DFT results

TiSiC2 [P63mc] / PET-OMAD-S (machine-learned potential) / K_0 181 GPa
SrYAgSe3 [C2/m] / PET-MAD-S 1.6 (machine-learned potential) / K_0 51 GPa